Calculated properties

palmierite-type Nb2Ba3O8, Ge_{Nb}, 1 out of 4
functional: PBEsol
net magnetic moment of the simulation cell (spin only): 1 Bohr magnetons
max. atomic spin moment ms: 0.299 Bohr magnetons

MgO2 in Pa-3, Al substituting for Mg, 1 in 16
functional: r²SCAN
net magnetic moment of the simulation cell (spin only): 1 Bohr magnetons
max. atomic spin moment ms: 0.071 Bohr magnetons

tetragonal Mn5MgO8 in I-4m2, no. 119, Mo_{Mn} (site 1 of 2), 1 out of 10
functional: LDA
remark: not the ground state
net magnetic moment of the simulation cell (spin only): 39 Bohr magnetons
max. atomic spin moment ms: 4.490 Bohr magnetons

LiMgN in F-43m, Cd substituting for Li, 1 in 16
functional: MS2
remark: doubtful
net magnetic moment of the simulation cell (spin only): 0.185 Bohr magnetons
max. atomic spin moment ms: 0.012 Bohr magnetons

rhombohedral FeBiO3 in R3c, no. 161, Li_{Fe}, 1 out of 8
functional: LDA
remark: doubtful: the moment doesn't fit the electron count, so bands are partly filled on this k-mesh
net magnetic moment of the simulation cell (spin only): 2.871 Bohr magnetons
max. atomic spin moment ms: 3.467 Bohr magnetons

Ca2SnO4 in Pbam, Nb substituting for Sn, 1 in 4
functional: Hartree-Fock
remark: doubtful: a hybrid seldom loses a moment, so this one has probably kept a false state from its start
net magnetic moment of the simulation cell (spin only): 0.000 Bohr magnetons
max. atomic spin moment ms: 0.000 Bohr magnetons

GeSe2 in I-42d, Bi substituting for Se, 1 in 32
functional: TASK
net magnetic moment of the simulation cell (spin only): 1 Bohr magnetons
max. atomic spin moment ms: 0.351 Bohr magnetons

cubic Mn2Sb2O7 in Fd-3m, no. 227, S_{O} (4-fold site), 1 out of 28
functional: r2SCAN+rVV10
remark: not the ground state
net magnetic moment of the simulation cell (spin only): 40 Bohr magnetons
max. atomic spin moment ms: 4.434 Bohr magnetons

α-MoO3 in Pnma, no. 62, Mn_{Mo}, x_Mn = 25%
functional: r2SCAN+rVV10
net magnetic moment of the simulation cell (spin only): 1 Bohr magnetons
max. atomic spin moment ms: 0.854 Bohr magnetons

monoclinic CaP2O4H4 in C2/c, no. 15, Cl_{O} (2-fold site), 1 out of 16
functional: r²SCAN
net magnetic moment of the simulation cell (spin only): 1 Bohr magnetons
max. atomic spin moment ms: 0.177 Bohr magnetons

AlN in F-43m, Ru substituting for Al, 3.7% Ru
functional: r²SCAN
remark: doubtful: the run may have ended in a false, metastable or unconverged electronic or spin state
net magnetic moment of the simulation cell (spin only): 5 Bohr magnetons
max. atomic spin moment ms: 2.679 Bohr magnetons

orthorhombic Zn3CdSe2Te2 in Amm2, no. 38, neutral V_{Cd}, supercell size: 32 atoms
functional: mBJ
net magnetic moment of the simulation cell (spin only): 0.000 Bohr magnetons
max. atomic spin moment ms: 0.000 Bohr magnetons

ferroelectric NbLiO3, Ca_{Nb}, 1 out of 8
functional: r2SCAN+SOC
net magnetic moment of the simulation cell (spin only): 3 Bohr magnetons
max. atomic spin moment ms: 0.680 Bohr magnetons
largest orbital moment magnitude on any atom: 0.002 Bohr magnetons

double perovskite NbAlSr2O6, P_{Al}, 1 out of 4
functional: r2SCAN+rVV10
net magnetic moment of the simulation cell (spin only): 2 Bohr magnetons
max. atomic spin moment ms: 0.375 Bohr magnetons

monoclinic Al3GaIn4N8 in Cm, no. 8, neutral V_{Al} (site 2 of 3), supercell size: 32 atoms
functional: r²SCAN
remark: doubtful: the cell, or its vacuum, may be too small for this result
net magnetic moment of the simulation cell (spin only): 1 Bohr magnetons
max. atomic spin moment ms: 0.707 Bohr magnetons

NdTlMo2O8 in P4/nnc, V substituting for Mo, 1 in 4
functional: r²SCAN
net magnetic moment of the simulation cell (spin only): 5 Bohr magnetons
max. atomic spin moment ms: 2.519 Bohr magnetons

cubic pyrochlore Ta2Ca2O7, Na_{Ca}, 1 out of 8
functional: r²SCAN
net magnetic moment of the simulation cell (spin only): 1 Bohr magnetons
max. atomic spin moment ms: 0.417 Bohr magnetons

tetragonal Nb3Sr2CsO10 in P4/mmm, no. 123, neutral V_{Sr}, supercell size: 32 atoms
functional: TASK
net magnetic moment of the simulation cell (spin only): 1.977 Bohr magnetons
max. atomic spin moment ms: 0.315 Bohr magnetons

monoclinic ZrO2 in P21/c, Ga substituting for Zr, 1 in 8
functional: DD-RSH-CAM
remark: doubtful
net magnetic moment of the simulation cell (spin only): 1 Bohr magnetons

karrooite (Ti2MgO5), As_{Mg}, 1 out of 6
functional: r²SCAN
net magnetic moment of the simulation cell (spin only): 1 Bohr magnetons
max. atomic spin moment ms: 0.158 Bohr magnetons

Sc2IrCrO8 in Cmmm, Cl substituting for O (next to 1 Cr and 2 Sc), 6.25% Cl
functional: HSE06
net magnetic moment of the simulation cell (spin only): 6.996 Bohr magnetons
max. atomic spin moment ms: 2.057 Bohr magnetons

orthorhombic Ba4SeTe3 in Pmmm, no. 47, As_{Te} (site 2 of 2), 1 out of 12
functional: r²SCAN
net magnetic moment of the simulation cell (spin only): 1 Bohr magnetons
max. atomic spin moment ms: 0.668 Bohr magnetons

rhombohedral Bi2Sr3 in R-3, no. 148, Te_{Bi}, x_Te = 16.7%
functional: B1WC
remark: doubtful: the moment doesn't fit the electron count, so bands are partly filled on this k-mesh
net magnetic moment of the simulation cell (spin only): 0.750 Bohr magnetons
max. atomic spin moment ms: 0.020 Bohr magnetons

In2Si2O7 in C2/m, Ti substituting for In, 1 in 8
functional: r2SCAN+D3(BJ)
net magnetic moment of the simulation cell (spin only): 1 Bohr magnetons
max. atomic spin moment ms: 0.761 Bohr magnetons

trigonal Fe2MgBa3O9 in P-3m1, no. 164, Co_{Fe}, 1 out of 6
functional: r2SCAN+rVV10
net magnetic moment of the simulation cell (spin only): 3 Bohr magnetons
max. atomic spin moment ms: 3.045 Bohr magnetons

monoclinic InSc2N3 in C2/c, no. 15, neutral V_{Sc} (site 1 of 2), supercell size: 36 atoms
functional: TM
remark: doubtful: the moment doesn't fit the electron count, so bands are partly filled on this k-mesh
net magnetic moment of the simulation cell (spin only): 2.372 Bohr magnetons
max. atomic spin moment ms: 0.232 Bohr magnetons

Cs2TlTiCl6 in Fm-3m, Ru substituting for Ti, 1 in 4
functional: r²SCAN
remark: doubtful
net magnetic moment of the simulation cell (spin only): 2 Bohr magnetons

tetragonal YBaF5 in P4/mmm, no. 123, neutral V_{Ba}, supercell size: 28 atoms
functional: r²SCAN
net magnetic moment of the simulation cell (spin only): 1.924 Bohr magnetons
max. atomic spin moment ms: 0.319 Bohr magnetons

monoclinic Bi2SrO4 in C2/m, no. 12, Na_{Sr}, 1 out of 4
functional: r2SCAN+D3(BJ)
net magnetic moment of the simulation cell (spin only): 1 Bohr magnetons
max. atomic spin moment ms: 0.432 Bohr magnetons

RuAg2Br6, neutral V_{Ag} in a sheet, supercell size: 36 atoms
functional: r²SCAN
net magnetic moment of the simulation cell (spin only): 9 Bohr magnetons
max. atomic spin moment ms: 1.342 Bohr magnetons

monoclinic Fe4Bi3LaO12 in Pm, no. 6, neutral V_{Bi} (site 2 of 3), supercell size: 40 atoms
functional: r2SCAN+rVV10
net magnetic moment of the simulation cell (spin only): 37 Bohr magnetons
max. atomic spin moment ms: 3.833 Bohr magnetons

monoclinic WSrO4 in C2/c, no. 15, Ni_{W}, 1 out of 4
functional: TASK
net magnetic moment of the simulation cell (spin only): 4.011 Bohr magnetons
max. atomic spin moment ms: 1.584 Bohr magnetons